Calculated properties

An O atom (bonded to 5 Zn; 3.06 Å from the defect) at interstitial H (charge -1; as a hydroxyl; nearest metals Zn at 2.5 Å, Ga at 2.7 Å, Zn at 2.7 Å, In at 2.8 Å and Zn at 2.8 Å) in InGaZnO4 (amorphous) was studied in HSE06 on r²SCAN geometries (remark: such values missed their lab check; a learned potential made the glass; metals trap two of the electrons, and in HSE06 such forms are almost never as stable as charge +1; includes a lasting rearrangement of the glass), where its ¹⁷O C_Q equals 1.74 MHz.